[r2SCAN+U] Ba2NpHfO6 (space group C2/m): formation energy relative to the convex hull = 14 meV/atom, density ρ = 8.24 g cm⁻³
[r2SCAN] Ba2MgZn4Ge3 (space group P-4m2): bare conduction-electron plasma energy E_p = 3.29 eV, minimum Drude plasma frequency over polarization directions = 1.94 eV, ħω of the lowest plasmon = 12.05 eV, α_s (opaque sample) = 47 %, T_vis of a 10 nm film = 22 %, spectral width of the indefinite-permittivity range = 0.00 eV
[r2SCAN] ZrAu3Al2 (space group P63/mmc): mean atoms-in-molecules (AIM) basin volume for Zr = 14.5 Å^3, mean atoms-in-molecules (AIM) basin volume for Au = 24.7 Å^3, mean atoms-in-molecules (AIM) basin volume for Al = 8.3 Å^3
[r2SCAN] Hf3Cu2Al3 (space group Cmcm): absorption cross section per unit volume of a small sphere in water from 400 to 700 nm = 20 μm²/μm³, absorption cross section per unit volume of a small sphere in water from 700 to 1350 nm = 6.0 μm²/μm³
[r2SCAN] MnNiAu (space group Imm2): mean Bader effective charge Q_B of Mn = 0.84 e, mean Bader effective charge Q_B of Ni = -0.11 e, mean Bader effective charge Q_B of Au = -0.73 e
[r2SCAN] VZn7 (space group Fm-3m): formation energy = -0.03 eV/atom
[r2SCAN] CuNbTe2 (space group P21/m): density of states at the Fermi level = 0.34 per eV per atom
[HSE06] Tl2(SH)Br (space group P21/m): theoretical band gap = 2.32 eV